| crystal | case | functional | zero-point energy [eV] |
|---|---|---|---|
| gaseous HNO⁺ | doublet, cation of: nitroxyl | ωB97X-D3(BJ) | 0.375 |
| gaseous (CF3)2CO⁻ | doublet, anion of: hexafluoroacetone | ωB97X-D3(BJ) | 0.967 |